First-principles data

When cubic Nb$_3$Ni (space group No. 223) is calculated with r²SCAN, the atomic volume is 16 A^3/atom.